- Al7BN8 (Cm), Mg on Al's site, an ordered alloy, on the 4b site with 4 N neighbours at a mean 1.90 Å: DD-RSH-CAM (remark: this method missed its lab check) transition level above valence band (+3/+2) 0.33 eV, transition level below conduction band (+3/+2) 5.58 eV, transition level above valence band (+2/+1) 1.68 eV, transition level below conduction band (+2/+1) 4.24 eV, transition level above valence band (+1/-1) 1.80 eV, transition level below conduction band (+1/-1) 4.11 eV
- fragmentation of adsorbed Al(C2H5)3Cl into Al(C2H5)2Cl and C2H5 adspecies on Al-terminated Al3Ta(110): optB88-vdW//rev-vdW-DF2 (remark: this method puts whole depositions too far uphill) reaction energy (each species adsorbed separately) -0.50 eV
- C in place of one Si atom in the top plane of the Si-terminated TaSi2(10-12) surface: RPBE on rescaled rev-vdW-DF2 geometries (remark: the same calculation in rev-vdW-DF2 missed its lab check on pure metals) substitution energy (C taken from gaseous CH4 minus 2 H2, Si returned to solid Si) 3.53 eV, segregation energy (from the like site 4.2 Å deep, negative if this site is favored) -1.04 eV
- polar o-ZrO2 with 3.12% of the cations replaced by Ba and 1.56% of the O sites left vacant as compensation, (001) film, +1% biaxial strain, Zr31BaO63 SQS cell, single domain, axis 1 = long axis, axis 3 ∥ P (fluorite reference): r²SCAN+rVV10 clamped-ion piezoelectric constant e33 0.59 C/m², internal-strain part of the piezoelectric constant e33 -2.49 C/m², clamped-ion elastic constant C33 400 GPa
- short-circuited TiN(111)/AlN(0001)/TiN(111) capacitor with a wurtzite film and Ti-terminated electrodes, MFM stack with abrupt interfaces, single-domain FE of 6 cation layers, rock-salt-phase TiN strained to the FE lattice: RPBE on r²SCAN+rVV10 geometries (remark: the same calculation in HSE06 missed its lab check; the film is so thin that its interfaces distort its middle; sensitive to spin) electron barrier (interface that the polarization points away from) 1.87 eV, electron barrier (interface that the polarization points toward) 2.13 eV, hole barrier (interface that the polarization points away from) 2.48 eV, hole barrier (interface that the polarization points toward) 2.22 eV
- the gas-phase dissociative ionization e⁻ + Al(MeCp)Me → Al(MeCp)⁺ + CH3 + 2 e⁻: r²SCAN-D4//ωB97X-D3(BJ) (remark: not checked against measurements) thermochemical threshold energy at 0 K 8.35 eV
- cyclic CH(SiH2)CHCHCHCH adsorbed on Si-terminated CoSi2(111): rev-vdW-DF2 shortest bond from adsorbate Si to surface Co 2.31 Å, shortest bond from adsorbate Si to surface Si 2.70 Å, shortest bond from adsorbate C to surface Co 2.16 Å, shortest bond from adsorbate C to surface Si 2.25 Å, longest Si-H bond length within the adsorbate 1.51 Å, Si-C bond length within the adsorbate 1.98 Å
- thorium at the coincidence-lattice interface of iridium (111) with the nitrogen-terminated (0001) face of WC-type TaN, solute coverage 1 atom per 1.02 nm², 16:13 coincidence cell, 13.9° rotation, TaN strained 2.7% and 2.7%: RPBE (remark: the same calculation in r2SCAN missed its lab check; an idealized interface, with no sites tried inside the TaN; the fracture surfaces are metastable) Rice-Wang change in the work of separation per solute atom (negative if embrittling) (solute on the Ir fracture surface) -0.19 eV
- a-SiO2 slab with 4.1 surface OH per nm², reaction Ru(tmm)(CO)3 → Ru(tmm)(CO)2* + CO (Ru(tmm)(CO)3 = tricarbonyl(trimethylenemethane)ruthenium) at a full inhibitor layer of acetic acid (bound by AcOH + OH* → C2H3O2* + H2O; 3.4 per nm²), less one molecule per cell,, 1.45 nm² supercell, gas pressure 10 Pa: transition-state theory on ωB97M-V//r²SCAN+rVV10 (remark: not checked against measurements; one patch of a glass that a learned potential made; the slab has a lower form; with estimated vibrations) log10 of the net rate per site in s⁻¹, ignoring competing reactions (150 °C) -13.9, log10 of the net rate per site in s⁻¹, ignoring competing reactions (250 °C) -11.6, log10 of the net rate per site in s⁻¹, ignoring competing reactions (350 °C) -10.0
- amorphous Si2N2O network, reaction Si-N + HF → Si-F + H-N of one molecule with one Si-N bond, one site chosen for a low TS energy: bond length 1.73 Å, Si under attack bound to 3 O and 1 N, departing N bound to 3 Si at 116° and 123° from the bond: r²SCAN+rVV10 (remark: not checked against measurements; a learned potential made the glass) energy of the molecule beside the bond before it reacts (relative to the free gas and the empty glass) -0.33 eV
- amorphous indium gallium zinc oxide with an atomic ratio of In:Ga:Zn = 2:1:1, O atom (bonded to 3 In and 1 Ga; 2.90 Å from the defect) at interstitial H (charge +1; as a hydroxyl; nearest metals Zn at 2.3 Å, In at 2.6 Å, In at 2.7 Å, In at 2.9 Å and In at 2.9 Å): r2SCAN (remark: such values missed their lab check; a learned potential made the glass) quadrupole coupling C_Q of ¹⁷O -2.03 MHz, field-gradient asymmetry η 0.48
- wurtzite-type AlN with Sc substituting 41.7% of the cations in c-axis-oriented columns, Al28Sc20N48 supercell, zero stress: HSE06 (remark: this method missed its lab check) calculated band gap (counting any defect levels) 4.2 eV